| crystal | symmetry | system | theory | remark | result |
|---|---|---|---|---|---|
| monoclinic Hg2MgS3 | Cm | Cm order | r2SCAN+D4 | - | configurational energy (Cc ordering taken as zero) 2.248 meV/atom |
| monoclinic Sn2CdO2Cl2 | C2/m | - | MS2 | doubtful: it includes the strain energy of another functional's geometry | ΔEf -1.24 eV atom⁻¹ |
| TiCoPtZn | F-43m | - | PBEsol | not the ground state | C12 181.6 GPa; C44 105.1 GPa; maximum site-projected spin moment 0.956 μ_B; VRH Poisson's ratio 0.367; longitudinal acoustic velocity (polycrystalline average) 4.893 km s⁻¹; transverse sound velocity vt of the polycrystalline aggregate 2.244 km s⁻¹ |
| monoclinic Ag3NaK2C6 | C2/m | - | MACE-MPA-0 (machine-learned potential) | - | bulk modulus 35 GPa |